Crystal, Space group, Case, Functional, Result
Ag7Cd3Ga9Te20, "R3, No. 146", temperature: 300, Boltzmann equation in r2SCAN+rVV10, average frequency-normalised phonon broadening at 300 K from r2SCAN including dispersion interactions 9.6 %
CdZn2I6, Pc, temperature: 300, Boltzmann equation in r2SCAN+rVV10, average frequency-normalised phonon broadening at 300 K from r2SCAN including dispersion interactions 8.7 %
K5InSe4, "Pbca, No. 61", temperature: 300, Boltzmann equation in r2SCAN+rVV10, average frequency-normalised phonon broadening at 300 K from r2SCAN including dispersion interactions 5.6 %; relative coherence contribution to the lattice thermal conductivity at 300 K (dispersion-corrected r2SCAN) 62 %
Cu2Be13Te14, "Pm, No. 6", temperature: 300, Boltzmann equation in r2SCAN+rVV10, average frequency-normalised phonon broadening at 300 K from r2SCAN including dispersion interactions 1.3 %; ratio of coherence conductivity κ_c to total lattice thermal conductivity κ_L at 300 K (BTE with the r2SCAN functional) 5.00 %
K2Cd2Te3, "C2/c, No. 15", temperature: 300, Boltzmann equation in r2SCAN+rVV10, average frequency-normalised phonon broadening at 300 K from r2SCAN including dispersion interactions 10.4 %
TlHg3Cd3SnAs3Se12, R3, temperature: 300, Boltzmann equation in r2SCAN+rVV10, average frequency-normalised phonon broadening at 300 K from r2SCAN including dispersion interactions 5.3 %; relative coherence contribution to the lattice thermal conductivity at 300 K (dispersion-corrected r2SCAN) 54 %
FeAlO2(OH)2, "Pmn2_1, No. 31", temperature: 300, Boltzmann equation in r2SCAN+rVV10, average frequency-normalised phonon broadening at 300 K from r2SCAN including dispersion interactions 1.6 %; ratio of coherence conductivity κ_c to total lattice thermal conductivity κ_L at 300 K (BTE with the r2SCAN functional) 2.25 %